First-principles data

Crystal	Symmetry	Case	Theory	Remark	Result
GaAs (gallium arsenide)	F-43m, cubic	periodically ordered alloy containing 1 Se_As per 8 As lattice sites, neutral Ga$_8$As$_7$Se supercell, space group F-43m, uniaxial tension along [111], all other stress components relaxed	HSE06 on r²SCAN geometries	not checked against measurements; a rough estimate, from a coarse k-mesh; earlier instabilities weren't tested	ideal tensile strength (estimated at r2SCAN's peak strain) 9.87 GPa
Rh	Fm-3m	under a constant hydrostatic pressure of 4 GPa, in tension along [111], other stresses relaxed, stress and strain counted from the hydrostatic state	PBEsol	not checked against measurements; in r2SCAN an instability sets in before the peak	ideal tensile strength (first peak of the true stress) 46.5 GPa; engineering tensile strain at the peak stress 22.5 %
MgAl$_2$O$_4$ (magnesium aluminum oxide)	Fd-3m, cubic	spinel structure, uniaxial tension along [111], other stresses relaxed	PBEsol	the same calculation in r2SCAN missed its lab check	ideal tensile strength (first peak of the true stress) 43.2 GPa
Ti$_5$Si$_3$ (titanium silicide)	P6$_3$/mcm, hexagonal	Mn$_5$Si$_3$ structure, under uniaxial tensile stress along [2-1-10]	RPBE	the same calculation in r2SCAN missed its lab check	ideal tensile strength (first peak of the true stress) 25.3 GPa
ZrSi$_2$ (zirconium silicide)	Cmcm, orthorhombic	C49-type, c < a < b, uniaxial tensile stress along [010], other stress components zero	r2SCAN	this method missed its lab check	ideal tensile strength (first peak of the true stress) 19.0 GPa; ratio of the ideal strength to the Young's modulus 0.120
interstitial B at the Σ9 (221)[1-10] symmetric tilt grain boundary in CsCl-type NiAl	-	B boundary coverage Γ = 1/(0.25 nm²), extension normal to the boundary at 0 K with the in-plane lattice clamped, bicrystal with 56 sites, least width 4.0 Å and 14 Å between adjacent boundaries	RPBE	not checked against measurements; a lower structure of the boundary may exist; a rearranged structure's, as it gave way in part first, so it may depend much on the loading steps; usually a few % past an instability	ideal tensile strength (the highest normal stress) 16.2 GPa
Mo	Im-3m, cubic	periodically ordered alloy containing 1 Zn_Mo per 16 Mo lattice sites, charge-neutral Mo$_{15}$Zn cell with Pm-3m symmetry, uniaxial tensile loading along [100], all other stress components relaxed to zero	r2SCAN	not checked against measurements; earlier instabilities weren't tested	ideal tensile strength (first peak of the true stress) 25.4 GPa; engineering tensile strain at the peak stress 12.5 %; change in the ideal tensile strength from the pure host's -19.4 %
GaN (gallium nitride)	P6$_3$mc, hexagonal	periodically ordered alloy containing 1 Al_Ga per 8 Ga lattice sites, wurtzite-type, uncharged Ga$_7$AlN$_8$ cell in space group P3m1, [0001] tensile loading with all other stresses relaxed to zero	RPBE	not checked against measurements; earlier instabilities weren't tested	ideal tensile strength (first peak of the true stress) 27.1 GPa; engineering tensile strain at the peak stress 12.5 %; change in the ideal tensile strength from the pure host's 3.8 %
Co-Al compound CoAl	Pm-3m, cubic	under uniaxial tension along [221], all other stress components relaxed	PBEsol	the same calculation in r2SCAN missed its lab check; in r2SCAN an instability sets in before the peak	ideal tensile strength (first peak of the true stress) 30.6 GPa
W	Im-3m, cubic	periodically ordered alloy containing 1 Cr_W per 16 W lattice sites, charge-neutral W$_{15}$Cr cell with Pm-3m symmetry, uniaxial tensile loading along [100], all other stress components relaxed to zero	RPBE	not checked against measurements; earlier instabilities weren't tested	ideal tensile strength (first peak of the true stress) 26.7 GPa; engineering tensile strain at the peak stress 12.5 %; change in the ideal tensile strength from the pure host's -2.7 %
Σ3 (111) symmetric tilt grain boundary about [1-10] in CsCl-type RhAl	-	uniaxial tensile strain along the GB normal, no Poisson contraction, 0 K, 28-site bicrystal, narrowest width 4.2 Å, GB separation 12 Å, cutoff energy 450 eV	RPBE	not checked against measurements; usually a few % past an instability	ideal tensile strength (the highest normal stress) 17.4 GPa
TiO$_2$ (titanium oxide)	P4$_2$/mnm, tetragonal	rutile-type structure, uniaxial tension along [110], other stresses relaxed	HSE06 on r²SCAN geometries	the same calculation in r2SCAN missed its lab check; in r2SCAN an instability sets in before the peak	ideal tensile strength (estimated at r2SCAN's peak strain) 29.7 GPa
Sb$_2$Te$_3$	R-3m, rhombohedral	tetradymite structure, uniaxial tensile stress along [10-10]	r²SCAN+rVV10	this method missed its lab check; in r2SCAN+rVV10 an instability sets in before the peak	ideal tensile strength (first peak of the true stress) 6.39 GPa; ratio of the ideal strength to the Young's modulus 0.112
TaAl3	I4/mmm	D022 structure, under a constant hydrostatic pressure of 4 GPa, in tension along [001], other stresses relaxed, stress and strain counted from the hydrostatic state	r2SCAN	not checked against measurements; in r2SCAN an instability sets in before the peak	ideal tensile strength (first peak of the true stress) 37.6 GPa; engineering tensile strain at the peak stress 25 %
Σ3 (11-1)/(-1-15)[1-10] asymmetric tilt grain boundary in fcc Cu	-	uniaxial tensile strain along the GB normal, no Poisson contraction, 0 K, 39-site bicrystal, narrowest width 2.5 Å, GB separation 14 Å, cutoff energy 450 eV	RPBE	not checked against measurements; usually a few % past an instability	ideal tensile strength (the highest normal stress) 13.2 GPa
Co	P6$_3$/mmc, hexagonal	under uniaxial tension along [0001], all other stress components relaxed	r2SCAN	the same calculation in PBEsol missed its lab check; this functional wrongly puts hcp cobalt above fcc, which may make its peak early; in PBEsol an instability sets in before the peak	ideal tensile strength (first peak of the true stress) 38.1 GPa